When the (110) surface of zinc-blende AlP in F-43m (15.5 Å film) is calculated with PBEsol, the EA is 4.6 eV.

When Se substituting for Cl in a sheet of CdCl2 (1 in 24) is calculated with LDA (remark: doubtful), the EA is 7.1 eV.

We ran PBEsol on a sheet of WMo2S6 and found that its EA is 4.2 eV.

When a sheet of Mo3Te5Se is calculated with PW91 (remark: doubtful), the EA is 3.6 eV.

We ran HSE06@PBE on BeS$_{2}$SeZn$_{2}$ (11$\bar{2}$0) in P3m1 (7.5 Å film) and found that its EA is 2.9 eV.

We ran HSE06@PBE on a two-dimensional (2D) nanosheet of S$_{3}$SeSn$_{2}$ in Cm (2 layers) (remark: doubtful) and found that its EA is 5.2 eV.

When CdHgSTe (11$\bar{2}$0) in P3m1 (8.7 Å film) is calculated with RPBE, the EA is 3.8 eV.

When the (110) surface of ZnTe in F-43m (10.7 Å film) is calculated with PW91, the EA is 3.4 eV. When ZnTe (cubic, F-43m) is measured, the electron affinity is 3.5 eV.

We ran HSE06@PBE on Cd$_{2}$SSe (11$\bar{2}$0) in R3m (6.3 Å film) and found that its EA is 3.9 eV.

When the (100) surface of GaAl4As5 in Imm2 (6.0 Å film) is calculated with PBE, the EA is 5.0 eV.

We ran PBE on AlO$_{4}$ScZn (11$\bar{2}$0) in R3m (8.0 Å film) and found that its EA is 2.6 eV.

We ran PBE on alpha-elemental bismuth (0001) (3.8 Å film) and found that its EA is 4.2 eV.

We ran LAK on the (11-20) surface of In2SbBi in R3m (9.5 Å film) and found that its EA is 3.9 eV.

We ran rVV10 on a sheet of MoSeTe in R3m (1 layer) (remark: doubtful) and found that its EA is 4.3 eV.

When the (100) surface of InAl2As3 in I-4m2 (6.1 Å film) is calculated with revPBE, the EA is 4.7 eV.

We ran PBE+D3(BJ) on a two-dimensional (2D) nanosheet of Bi$_{2}$InSbTe$_{6}$ in Pm (1 layer) (remark: doubtful) and found that its EA is 4.9 eV.

We ran PBEsol on the (100) surface of Pb5S2Se3 in I4/mmm (8.5 Å film) and found that its EA is 3.6 eV.

We ran PBE on the (0 0 1) surface plane of Ge (germanium) in P4$_{3}$2$_{1}$2 (7.2 Å film, hydrogen-capped) and found that its EA is 3.7 eV.

When Cd$_{2}$MgTe$_{4}$Zn (0 1 0) in Cm (4.6 Å film) is calculated with PW91, the EA is 3.2 eV.

When a two-dimensional (2D) nanosheet of C (carbon) in R$\bar{3}$m (2 layers) is calculated with r²SCAN, the EA is 4.3 eV. In experiments on C (graphene, P6/mmm), the electron affinity is 4.6 eV (monolayer).

We ran PBEsol on AsIn$_{3}$PSb (0 1 0) in Cm (4.4 Å film) and found that its EA is 3.6 eV.

When O$_{4}$SiSn (0 1 0) in P2$_{1}$/c (9.1 Å film) is calculated with RPBE+D3, the EA is 5.5 eV.

When the (1 0 0) surface plane of HfZrO$_{4}$ (hafnium zirconate) in P2$_{1}$ (10.1 Å film) is calculated with PBE, the EA is 3.6 eV.

When a two-dimensional (2D) nanosheet of Bi$_{3}$Sb$_{3}$Se$_{4}$Te$_{5}$ in Cm (1 layer) is calculated with optB88-vdW (remark: doubtful), the EA is 4.5 eV.

When the (001) surface of CaMoO4 in I41/a (8.3 Å film) is calculated with PBE, the EA is 3.8 eV.

When As$_{2}$In$_{3}$N (1 0 0) in Imm2 (8.0 Å film) is calculated with HSE03, the EA is 4.1 eV.

We ran optB88-vdW on a two-dimensional (2D) nanosheet of HfS$_{4}$Ti in P2/m (1 layer) and found that its EA is 6.0 eV.

When AlN$_{2}$Sc (11$\bar{2}$0) in P3m1 (10.0 Å film) is calculated with PBEsol, the EA is 2.1 eV.

When the (1 0 1) surface plane of InTe (indium(II) telluride) in I4/mcm (10.8 Å film) is calculated with HSEsol, the EA is 4.3 eV.

When AlGaPSb (11$\bar{2}$0) in P3m1 (6.1 Å film) is calculated with PBE, the EA is 4.5 eV.

When a two-dimensional (2D) nanosheet of Sb$_{2}$Se$_{2}$Te in R3m (3 layers) is calculated with rev-vdW-DF2 (remark: doubtful), the EA is 5.6 eV.

When a two-dimensional (2D) nanosheet of Ga$_{2}$In$_{4}$SSe$_{5}$ in Cm (2 layers) is calculated with PBE+D3(BJ) (remark: doubtful), the EA is 4.5 eV.